Calculated properties

| compound | symmetry | functional | result |
|---|---|---|---|
| MnHf₃B₇ | No. 63 | r²SCAN | states at Fermi level with spin-orbit coupling 0.20 per eV per atom; cohesive energy with spin-orbit coupling 6.75 eV/atom |
| SnMg₄Sb | No. 123 | r²SCAN | states at Fermi level with spin-orbit coupling 0.40 per eV per atom |
| Bi₂Sc₃Sb | No. 71 | r²SCAN+rVV10 | states at Fermi level with spin-orbit coupling 0.17 per eV per atom |
| WFeSi | Pnma | r²SCAN | states at Fermi level with spin-orbit coupling 0.67 per eV per atom; cohesive energy with spin-orbit coupling 5.77 eV/atom |
| Zr3Sb | I-4 | r²SCAN | states at Fermi level with spin-orbit coupling 0.60 per eV per atom |
| Hf₅N₄ | No. 166 | r²SCAN | states at Fermi level with spin-orbit coupling 0.46 per eV per atom; cohesive energy with spin-orbit coupling 7.15 eV/atom |
| Ti₂HfTe₄ | No. 12 | r²SCAN+rVV10 | states at Fermi level with spin-orbit coupling 0.41 per eV per atom |
| InPtPd₄Ge | No. 123 | r²SCAN | states at Fermi level with spin-orbit coupling 0.30 per eV per atom |
| Zr2BiSb | P63/mmc | r²SCAN+rVV10 | states at Fermi level with spin-orbit coupling 0.36 per eV per atom |
| BiSn₂Au | No. 63 | r²SCAN+rVV10 | states at Fermi level with spin-orbit coupling 0.35 per eV per atom |
| In₅Co₂Hf₄ | No. 10 | r²SCAN | states at Fermi level with spin-orbit coupling 0.28 per eV per atom |
| SnAlNb₆ | No. 38 | r²SCAN | states at Fermi level with spin-orbit coupling 0.52 per eV per atom |
| AlAuLu | No. 189 | r²SCAN | states at Fermi level with spin-orbit coupling 0.46 per eV per atom |
| InZrTe | P4/nmm | r²SCAN | states at Fermi level with spin-orbit coupling 0.47 per eV per atom |
| Fe₂ICl₆ | No. 15 | r²SCAN+U+rVV10 | states at Fermi level with spin-orbit coupling 0.14 per eV per atom |
| Ga₃Hf₅S | No. 193 | r²SCAN | states at Fermi level with spin-orbit coupling 0.53 per eV per atom |